Calculated properties

| Crystal | Symmetry | System | experimental value | Method | Cell length a [Å] | D_calc [g/cm^3] | Shortest O–neighbor distance in the first coordination shell [Å] | Relative volume change [%] |
|---|---|---|---|---|---|---|---|---|
| LuTaO₄ (lutetium tantalate) | P-4m2, #115 | at 6 gigapascals | LuTaO4 (phase not stated) at ambient pressure: density = 9.75 g/cm³ | GGA-PBEsol | 3.502 | 11.03 | 2.011 | -2.795 |